{"compound": "HI* → H* + I* on CO-precovered Ir(111) (7.8 CO/nm²)", "system": "lateral cell area: 1.03 nm²", "method": "harmonic transition-state theory on optB88-vdW//rev-vdW-DF2", "remark": "the same calculation in rev-vdW-DF2 missed its lab check on clean surfaces' barriers; the layer rearranges into a higher form than its reference, and a lower one may exist; the saddle is mainly another motion than the bond's breaking", "log10 k_b (s⁻¹ per site, unit coverages) at 300 °C": -0.6}